Calculated properties

Y₃In₃TiSe₈ (R3̄m, No. 166) was studied in r2SCAN+rVV10, where its small-sphere absorption in water over the 400–700 nm range equals 5.9 μm²/μm³ and its small-sphere absorption in water over the 700–1350 nm range equals 4.1 μm²/μm³.
Within DFT (r2SCAN), Co₂Ni₂Ga (R3̄m, No. 166) is found to have a small-sphere absorption in water over the 400–700 nm range of 17 μm²/μm³ and a small-sphere absorption in water over the 700–1350 nm range of 3.8 μm²/μm³.
Within DFT (r2SCAN), Cr₂AlB₆ (P6/mmm, No. 191) is found to have a small-sphere absorption in water over the 400–700 nm range of 16 μm²/μm³ and a small-sphere absorption in water over the 700–1350 nm range of 5.0 μm²/μm³.
quaternary Heusler CrFeCoAl was studied in DFT (r2SCAN), where its small-sphere absorption in water over the 400–700 nm range equals 12 μm²/μm³ and its small-sphere absorption in water over the 700–1350 nm range equals 2.9 μm²/μm³.
Within DFT (r2SCAN), Pt₃Ga₂Sb (Cmcm, No. 63) is found to have a small-sphere absorption in water over the 400–700 nm range of 17 μm²/μm³ and a small-sphere absorption in water over the 700–1350 nm range of 6.1 μm²/μm³.
Within DFT (r2SCAN), Ca2Au6Zn3 (R-3c) is found to have a small-sphere absorption in water over the 400–700 nm range of 24 μm²/μm³ and a small-sphere absorption in water over the 700–1350 nm range of 5.0 μm²/μm³.
BiHfSe (P3m1) was studied in r2SCAN+rVV10, where its small-sphere absorption in water over the 400–700 nm range equals 20 μm²/μm³ and its small-sphere absorption in water over the 700–1350 nm range equals 3.8 μm²/μm³.
Ca₂CuGa₂ (C2/m, No. 12) was studied in DFT (r2SCAN), where its small-sphere absorption in water over the 400–700 nm range equals 25 μm²/μm³ and its small-sphere absorption in water over the 700–1350 nm range equals 6.4 μm²/μm³.